Computed values

Compound  Space group  Case  Functional  Remark  Result
SiH2I2 adsorbed on bare monoclinic ZrO2(-111)  -  coverage 0.75 per nm², reacted: split into SiH2I (on O and Zr) and I (on Zr), 1 I-Si bond opened  HSE06-D3//r2SCAN+rVV10  not checked against measurements; other products may be lower  energy of reactive adsorption from the gas phase, negative for exothermic adsorption -3.27 eV
β-Si3N4(0001) surface bearing 6.0 OH and 6.0 NH per nm², with adsorbed Si2H6  -  coverage 0.67 per nm², intact  r2SCAN+rVV10  the surface is metastable, as it has a lower form  shortest nonbonded distance from Si of the adsorbed species to O of the substrate surface 3.28 Å; largest change in d(Si–Si) from the free to the adsorbed molecule 0.005 Å; largest Si-H bond length change upon adsorption -0.004 Å
OH-terminated amorphous SiO2 (4.1 OH nm⁻²)  -  reaction O-H* + MoO2Cl2 → O-MoO2Cl* + HCl at a full inhibitor layer of ethanol (bound by EtOH + OH* → C2H5O* + H2O; 3.4 per nm²), less one molecule per cell,, 1.45 nm² cell, gas at 10 Pa  transition-state theory on r2SCAN+rVV10  not checked against measurements; one patch of a glass that a learned potential made; the slab has a lower form; with estimated vibrations  activation energy for reaction out of the adsorbed state from the Arrhenius equation at 400 °C 0.68 eV; log10 of the prefactor of the reaction from the adsorbed state in s⁻¹ at 400 °C 13.2; log10 of the forward rate constant from the adsorbed state (s⁻¹) at 400 °C 8.1; log10 of the reverse rate constant in s⁻¹ at 400 °C 9.4; −k_B d ln k_des/d(1/T) of the gaseous product at 400 °C 0.39 eV; log10 of the product desorption prefactor in s⁻¹ (400 °C) 15.2
elementary step *WO((CH3)3CN) → *WO + *(CH3)3CN on the (110) surface of tungsten  -  -  harmonic transition-state theory on optB88-vdW//rev-vdW-DF2  the same calculation in rev-vdW-DF2 missed its lab check on barriers; an earlier saddle may be higher  log10 k_fwd (s⁻¹) at 200 °C 2.2; log10 k_fwd (s⁻¹) at 300 °C 4.0; log10 k_fwd (s⁻¹) at 400 °C 5.3; log10 k_b (s⁻¹ per site, unit coverages) at 300 °C 4.7
elementary step CH2C* + O* → CHC* + OH* on Mo(110)  -  -  harmonic transition-state theory on RPBE//rev-vdW-DF2  only an estimate, as no saddle converged  log10 of the forward rate constant in s⁻¹ at 200 °C, per site at unit coverages 2.0; log10 of the forward rate constant in s⁻¹ at 300 °C, per site at unit coverages 3.9; log10 of the forward rate constant in s⁻¹ at 400 °C, per site at unit coverages 5.3; log10 k_b (s⁻¹ per site, unit coverages) at 300 °C 6.3
Σ3 (110) twist grain boundary in fcc Cu  -  -  LAK + Landauer transport  the same calculation in r2SCAN missed its lab check; a lower structure may exist  RA 0.121 fΩ m²; average electron reflection coefficient 12.4 %; Landauer–Büttiker conductance per unit area 1.026 ×10¹⁵ S/m²
a-InGaZnO4 cooled at a rate of 3 × 10¹² K/s  -  O atom (bonded to 3 Ga; 3.00 Å from the defect) at an O vacancy holding one H (charge +1; as H on metal; the missing O was bonded to 2 In, 1 Ga and 1 Zn; nearest metals In at 2.1 Å, Zn at 2.2 Å, Ga at 2.2 Å, In at 2.8 Å and Ga at 3.3 Å)  HSE06 on r2SCAN geometries  such values missed their lab check; a learned potential made the glass; includes a lasting rearrangement of the glass  ¹⁷O C_Q 3.62 MHz
gaseous IrO2H  -  name: hydridodioxoiridium  ωB97X-D3(BJ)  -  harmonic vibrational frequency of mode 1 of 6 (ascending order) 247 1/cm; harmonic vibrational frequency of mode 2 of 6 (ascending order) 349 1/cm; harmonic vibrational frequency of mode 3 of 6 (ascending order) 767 1/cm; harmonic vibrational frequency of mode 4 of 6 (ascending order) 1058 1/cm; harmonic vibrational frequency of mode 5 of 6 (ascending order) 1110 1/cm; harmonic vibrational frequency of mode 6 of 6 (ascending order) 2330 1/cm
BaHg2Tl2  P4_2/mnm, No. 136  r2SCAN structure  HSE  -  ρ₀λ product along a (constant mean free path approximation) 41.4 ×10⁻¹⁶ Ω m²; ρ₀λ product along c (constant mean free path approximation) 22.3 ×10⁻¹⁶ Ω m²; ρλ (constant λ, from direction-averaged σ) 32.2 ×10⁻¹⁶ Ω m²
freestanding (011)-oriented Hf0.5Zr0.5O2 thin film 8 cation layers thick, cut from the ferroelectric orthorhombic Pca2_1 phase  -  polar axis c, Hf and Zr in alternate planes, with 1 × (O replaced by NH) on each face per 37 Å² cell, faces named by its polarization as cut  r2SCAN+rVV10  not checked against measurements; the film left that phase as it relaxed, and what it became depends on the search  average bond distance in metal layer 1 counting from the positively polarised surface 2.120 Å; average bond distance in metal layer 2 counting from the positively polarised surface 2.141 Å; average bond distance in metal layer 3 counting from the positively polarised surface 2.117 Å; average bond distance in metal layer 4 counting from the positively polarised surface 2.123 Å; average bond distance in metal layer 5 counting from the positively polarised surface 2.124 Å; average bond distance in metal layer 6 counting from the positively polarised surface 2.117 Å
N_O in amorphous In-Ga-Zn-O (In:Ga:Zn = 1:4:1)  -  at an O site originally bonded to Ga at 1.82 Å, Ga at 2.03 Å, Ga at 2.18 Å, In at 2.34 Å  HSE  a learned potential made the glass; not checked against measurements, and a related check on crystals missed; one site in one model  O-vacancy filling reaction energy vs. ½N2 (q_empty = 0, q_filled = -1, E_F at CBM, favorable below zero) -0.68 eV; O-vacancy filling reaction energy vs. ½N2 (q_empty = +2, q_filled = -1, E_F at CBM, favorable below zero) -1.29 eV
bixbyite In2O3  Ia-3, No. 206  interstitial N, charge 0, spin 1/2, about C1 symmetry, nucleus: In with 6 O at 2.12 to 2.34 Å and 1 N at 2.13 Å, 2.13 Å from the atom with the most spin  r2SCAN on HSE06 geometries  -  quadrupolar coupling constant C_Q of ¹¹⁵In -212 MHz; net spin within the atom's Voronoi cell -0.003 electrons
perovskite SrTiO3 with 1 Y for Ti and 1 interstitial H in 4 formula units  -  lowest arrangement found, stress-free, space group P1, pseudocubic axes a ≤ b ≤ c, single domain at 0 K and fixed strain  GGA-PBEsol  the same calculation in r2SCAN+rVV10 missed its lab check; the cell is polar, so this may be a frozen ferroelectric's response; omits the quantum motion that keeps real SrTiO3 non-polar  lowest principal static k-value 24.2; intermediate principal static dielectric constant 56.4; largest eigenvalue of the static dielectric tensor 80.8
self-trapped holes (a peroxide at charge +2) in amorphous In-Zn oxide (In:Zn = 1:1)  -  on atoms within a few Å of an O site at the top of the valence band, originally bonded to Zn at 1.97 Å, Zn at 2.05 Å, In at 2.15 Å, In at 2.19 Å, Fermi level at the conduction band minimum, against the perfect film  DD-PBE0  a learned potential made the glass; not checked against measurements, and a related check on crystals missed; a single hole may be bound too weakly; one site in one model; includes a lasting rearrangement of the glass; a lower form of another sort isn't counted  defect formation energy E^f[X^q] for q = +1 1.94 eV
gaseous tmeda  -  tmeda: tetramethylethylenediamine  PBE0-D3(BJ)  -  d_min(C-H) 1.090 Å; max. C-H bond length 1.11 Å; d(C-N) 1.44 Å; C-C distance 1.52 Å
AlN(10-10) slab with a single H adsorbed on every top-layer N and a single NH2 on every top-layer Al  -  band of the Al-N stretch of NH bonded to Al and Hf (mixed with the motion of the slab's own bonds; one mode per cell) at the reacting site after the step N-H* + Hf(NMe2)4 → N-Hf(NMe2)3* + HNMe2, 0.9 nm² cell  GGA-PBEsol  not checked against measurements; the product may have lower forms; rough, from few k-points  absolute IR intensity A per cell (E ∥ surface, both directions summed) 120 km/mol